formula  case  method  remark  result
bare, distorted (100) surface of cubic TaN  O atom (bonded to C, and to Ta of the surface) of intact adsorbed CF3COOH, coverage = 0.65/nm2  PBEsol ΔSCF on r²SCAN+rVV10 geometries  its lab check passed, but had no case like this; the thin slab distorts; the surface is metastable, as it has a lower form; the slab is probably too thin, so it may be 0.4 eV off  O 1s core-level binding energy relative to E_F (calibrated against one experimental peak) 531.25 eV
splitting of surface-bound HCOOH into surface-bound CHOH and O on the molybdenum (110) surface already carrying 2.3 ethylcyclopentadienyl ligands per square nanometer  simulation cell of 1.75 nm² in the surface plane  optB88-vdW//rev-vdW-DF2  not checked against measurements  ΔE_r (each adsorbed species calculated separately) -1.05 eV